Simulation summary

RPBE gives one Pt adatom on strained Cu(100) (ε<sub>xx</sub> = ε<sub>yy</sub> = +1.5%) (remark: the same calculation in r2SCAN+rVV10 missed its lab check on metal adatoms) an adsorption energy relative to the free atom (negative = bound) of -4.429 eV.

DFT-PBEsol gives an isolated H adatom on Ru(0001) (remark: not checked against measurements) an adsorption energy relative to the free atom (negative = bound) of -3.140 eV.

DFT-PBEsol gives a single Rh adatom on Rh(111) with a 3:1 Rh:Mg mixed surface layer (remark: the same calculation in r2SCAN+rVV10 missed its lab check on metal adatoms; the added element's arrangement is assumed) an adsorption energy relative to the free atom (negative = bound) of -5.383 eV.

r2SCAN+rVV10 gives a single adatom of Cu on Ta(110) with one quarter of its top-layer sites taken by Pb (remark: this method missed its lab check on metal adatoms; the added element's arrangement is assumed) an adsorption energy relative to the free atom (negative = bound) of -3.647 eV.

r2SCAN+rVV10 gives a single adatom of Ru on Mo(110) with one quarter of its top-layer sites taken by W (remark: this method missed its lab check on metal adatoms; the added element's arrangement is assumed) an adsorption energy relative to the free atom (negative = bound) of -6.391 eV.

r2SCAN+rVV10 predicts that a single adatom of Cu on W(110) with one quarter of its top-layer sites taken by Mo (remark: this method missed its lab check on metal adatoms; the added element's arrangement is assumed) has an adsorption energy relative to the free atom (negative = bound) of -3.924 eV.